Computed values

crystal; space group; case; method; remark; result; experiment
H3OBr; -; neutral O vacancy in a sheet, 35-atom cell; r2SCAN; -; "calculated largest gap near EF 5.761 eV; calculated E_gap (HOMO-LUMO) 5.761 eV"; -
Bi2CuO4; No. 130; Pb_Bi, substitution level 1/8; r2SCANh; "not the ground state; doubtful"; calculated largest gap near EF 0.786 eV; undoped Bi2CuO4 (P4/ncc): band gap = 1.7 eV